When Ca₂Pt₄Sn₃Sb (P-4m2, no. 115) is calculated with r²SCAN, the nearest neighbours (Pt–Sn) is 2.61 Å, the nearest neighbours (Pt–Sb) is 2.68 Å and the nearest neighbours (Ca–Pt) is 3.41 Å.
When K₃Na₃CuBr₈ (C2/m, no. 12) is calculated with r2SCAN+U+rVV10, the field gradient Vzz (Cu) is -12.7 ×10²¹ V/m², the field gradient's asymmetry (Cu) is 0.01, the quadrupole coupling size (Cu) is 67.7 MHz and the highest NQR line (Cu) is 33.9 MHz.
We ran r2SCAN+rVV10 on Al2AmTe4 (P4/nbm) and found that its hole mass (in the ab plane) is 3.0 m_e and its hole mass (along c) is 6.4 m_e.
When the 99Ru nuclear gamma resonance (NGR) spectrum of Zr₃Ru₂Ga₄ (C2/m, no. 12) is calculated with r²SCAN, the isomer shift against Ru metal (Ru) is -0.32 mm/s, the quadrupole coupling (Ru) is 0.47 mm/s, the field gradient Vzz (Ru) is 6.09 ×10²¹ V/m² and the field gradient's asymmetry (Ru) is 0.78.
When La₄Sb₂N₂S (C2/m, no. 12) is calculated with r2SCAN+rVV10, the elastic constant (C46) is -3.2 GPa.
We ran r2SCAN+rVV10 on Ca6As2N (P21/c) and found that its nearest neighbours (Ca–N) is 2.38 Å and its nearest neighbours (Ca–As) is 2.93 Å.
When Tl₂ReBr₂Cl₄ (I4/mmm, no. 139) is calculated with r2SCAN+rVV10, the field gradient Vzz (Br) is 27.2 ×10²¹ V/m², the field gradient's asymmetry (Br) is 0.00, the quadrupole coupling size (Br) is 203 MHz, the highest NQR line (Br) is 101 MHz, the field gradient Vzz (Cl) is 12.9 ×10²¹ V/m² and the field gradient's asymmetry (Cl) is 0.03.
When YZn₁₁Al (C2/m, no. 12) is calculated with r²SCAN, the volume is 15.3 Å³ per atom.
We ran r2SCAN+rVV10 on BiTe (P-3m1) and found that its permittivity at 633 nm (ε1) is 17 and its permittivity at 633 nm (ε2) is 55.
When Na3BiSc2Se6 (C2/m) is calculated with r²SCAN, the volume is 24.3 Å³ per atom.
We ran r2SCAN+rVV10 on Ba₂HgS₃ (Pnma, no. 62) and found that its elastic constant (C44) is 23.5 GPa, its elastic constant (C55) is 27.2 GPa and its elastic constant (C66) is 31.1 GPa.
When CsRbNaSb (P-3m1) is calculated with r2SCAN+rVV10, the mean Bader basin volume (Cs) is 43.2 Å³, the mean Bader basin volume (Rb) is 33.7 Å³, the mean Bader basin volume (Na) is 14.5 Å³ and the mean Bader basin volume (Sb) is 75.7 Å³.